Task: estimate the DFT (r2SCAN) result for an H atom (neighbours Zn at 1.61 Å (which has 3 O), Zn at 2.12 Å (5 O), In at 2.26 Å (5 O); nearest O at 2.52 and 2.61 Å) at an O vacancy with one H 2.1 Å away (charge -1; as H on metal; the missing O was bonded to 2 Ga and 1 Zn; the metals nearest to the vacant site are Ga at 1.6 Å, Zn at 1.9 Å, Ga at 1.9 Å, Ga at 2.7 Å and Zn at 3.4 Å) in amorphous InGaZnO_x (In/Ga/Zn molar ratio 2/1/1) (remark: such values missed their lab check, which had only other elements; a learned potential made the glass; it may ionize in a larger cell; metals trap two of the electrons, and in HSE06 such forms are almost never as stable as charge +1).
Answer: ²H quadrupole coupling constant C_Q 0.046 MHz and EFG tensor asymmetry 0.43

Task: estimate the rev-vdW-DF2 result for the band of the bend of OH bonded to Hf and Si (one mode per cell) at the reacting site before the step O-H* + O-HfI3* → (O)2HfI2* + HI (earlier: HfI4 binds at O-H and loses I as HI) on amorphous SiO$_{2}$ slab bearing 4.1 OH per square nanometer of surface (computational cell 1.5 nm² in area) (remark: such values missed their lab check in r2SCAN+rVV10; one small patch, and a learned potential made the glass).
Answer: harmonic frequency ω 1209 cm⁻¹